## orthorhombic Ta3MoW4B4 (space group #38)
BEEF-vdW results
remark: doubtful: it includes the strain energy of another functional's geometry
E_f: -0.41 eV atom⁻¹

## monoclinic BiSb3Te6 (space group #6)
rev-vdW-DF2 results
E_f: -0.14 eV atom⁻¹

## orthorhombic Ti5Sn (space group #65)
PET-OMat-S (machine-learned potential) results
E_f: -0.20 eV atom⁻¹

## rhombohedral BeZn4S5 (space group #160)
r²SCAN+D3(BJ)-ATM results
remark: doubtful: it includes the strain energy of another functional's geometry
E_f: -1.05 eV atom⁻¹